Simulation summary

Crystal  Symmetry  Method  Remark  Mixing energy relative to CsRbAg2SSe and CsRbAu2SSe in the Amm2 structure [meV atom⁻¹]
triclinic Cs2Rb2AgAu3S2Se2  P1  AM05  doubtful: it includes the strain energy of another functional's geometry  -4.481